Calculated properties

Rb2HgGeSe4 in I-4, (100) surface, 7.7 Å film by HSE06 → average nearest-neighbour interatomic distance 2.650 Å, extent of the slab's atomic coordinates along the surface normal 6.359 Å, minimum distance between any two atoms 2.274 Å